vdW-DF2 gives tin(IV) selenide (#166) a heat of formation of -0.24 eV per atom. Experimentally, SnSe2 (P-3m1) has a formation enthalpy of -125 kJ/mol (298 K).
PET-OMat-S (machine-learned potential) gives Ta7Mo (C2/m) a lowest zone-center optical phonon frequency (negative if imaginary) of 90.72 cm-1.
SevenNet-l3i5 (machine-learned potential) gives ScY2GaN4 (#65) (remark: without LO-TO splitting) a maximum zone-center phonon frequency (no LO-TO splitting) of 624 cm-1.
DFT-PBEsol predicts that V15Nb (#65) has a theoretical bandgap energy of 0.00 eV.
DFT-PBEsol gives Sc2NiVO6 (#146) (remark: doubtful) a heat of formation of -2.65 eV per atom.
PET-OMAD-S (machine-learned potential) predicts that Ba5Ga5Sn (#187) (+2.4% equibiaxial strain in (0001)) has an energy relative to the unstrained structure of 5.421 meV per atom and an average in-plane normal stress (+ tensile, − compressive) of 1.125 GPa.
DFT-PBEsol predicts that CrPt5 (#6) (+1.2% [010] uniaxial strain) has a N(E) within ~0.4 eV of EF of 1.251 states/eV per atom, a maximum site-projected spin moment of 2.490 Bohr magnetons, an energy relative to the unstrained structure of 1.842 meV per atom and a σ (uniaxial, tension positive) of 3.275 GPa.
optB88-vdW predicts that Ge2H4O2SSe (#7) (at 2 GPa) has an average electron effective mass of 0.66 mₑ.
PBEsol+D3(BJ) gives Cu2Cd2SSe3 (Cmmm) a theoretical bandgap energy of 0.00 eV.
vdW-DF2 predicts that Mg3CdHf4Co6 (Pm) has a heat of formation of -0.15 eV per atom.
DFT-PBEsol predicts that CuCo (#51) has a Poisson's ratio (Hill) of 0.345, a vL (polycrystal) of 5.547 km/s, a polycrystalline shear wave velocity of 2.698 km/s and a Debye temperature ΘD from the average sound velocity of 406.9 K.
DFT (LDA) gives ScB4N5 (#44) a volume per atom of 7.0 Å³ per atom.
SevenNet-l3i5 (machine-learned potential) gives FePd4Ni4 (#12) (+2% equibiaxial strain in (100)) an energy relative to the unstrained structure of 9.785 meV per atom and an average in-plane normal stress (+ tensile, − compressive) of 5.920 GPa.
DFT-PBEsol gives BaCa2Zn2CdIn (#160) an incompressibility of 31 GPa.
DFT-r2SCAN predicts that Sc3AlO (#221) (+3% biaxial (111) strain at constant perpendicular cell length) has a N(E) within ~0.2 eV of EF of 0.743 states/eV per atom, an energy relative to the unstrained structure of 22.95 meV per atom and an average in-plane normal stress (+ tensile, − compressive) of 6.914 GPa.
MACE-MPA-0 (machine-learned potential) predicts that SiBi3O7 (#20) (remark: without LO-TO splitting) has a maximum zone-center phonon frequency (no LO-TO splitting) of 646 cm-1.
DFT-r2SCAN gives Au2GeSe3 (Cm) a heat of formation of -0.03 eV per atom.
HSE06+BSE gives ScSiIO6 (P312) a median photon energy hν for optical transitions of 5.747 eV.
DFT-PBEsol gives Ba2SiGeTe6 (#2) (P-1 site ordering, fraction of unlike pairs = 100%) (remark: doubtful) a reciprocal of the direction-averaged inverse hole effective mass of 0.399 mₑ.
DFT-r2SCAN gives Bi2VAlO6 (P4/mmm) a heat of formation of -2.03 eV per atom.
DFT-PBEsol gives FeGa2Al6 (#189) an incompressibility of 91 GPa.
r2SCAN+D3(BJ) gives Zr3SSe3Te2 (#156) (+2.4% equibiaxial strain in (0001)) an out-of-plane strain ε⊥ for the (0001) orientation of -1.349 %.
MACE-MPA-0 (machine-learned potential) predicts that HfRhAgSn (#216) has a volume per atom of 18.3 Å³ per atom.
DFT-PBEsol predicts that MgPbSeTe (#25) has a density ρ of 6.235 g/cc, a mean distance to the closest neighbouring atom of 2.802 Å, a cell length a of 4.361 Å, a unit-cell parameter b of 5.880 Å, a c of 4.551 Å and an average nearest-neighbor distance at the 4-coordinate Pb site of 3.033 Å.
DFT-r2SCAN gives TiSeO (#144) an elastic tensor component C33 of 37.44 GPa, an elastic tensor component C44 of 10.39 GPa, a Poisson's ratio (Hill) of 0.282, a vL (polycrystal) of 3.021 km/s, a polycrystalline shear wave velocity of 1.663 km/s and a Debye temperature ΘD from the average sound velocity of 191.2 K.
DFT (LDA) predicts that C2H6N10O2 (P-1) has a theoretical bandgap energy of 3.25 eV.
DFT-PBEsol predicts that Cd4SnSe5 (#139) (-0.75% [110] uniaxial strain) has a N(E) within ~0.2 eV of EF of 0.175 states/eV per atom, an energy relative to the unstrained structure of 0.487 meV per atom and a σ (uniaxial, tension positive) of -0.763 GPa.
DFT-PBEsol gives Ag2CdSiS3Te (Pc) (remark: doubtful) a reciprocal of the direction-averaged inverse hole effective mass of 0.925 mₑ.
r2SCAN+D3(BJ) gives C10H10I4N2Pt (C2/m) an average electron effective mass of 3.69 mₑ.
DFT-PBEsol gives Sn5GeN8 (R-3m) an average electron effective mass of 0.10 mₑ.
DFT-r2SCAN predicts that CrPt4Ag3 (#139) has a magnetic moment of 0.42 Bohr magnetons per atom.
DFT-r2SCAN predicts that Pd12AuSn3 (#123) (-1% [001] uniaxial strain) has a mean ε_trans of 0.426 %.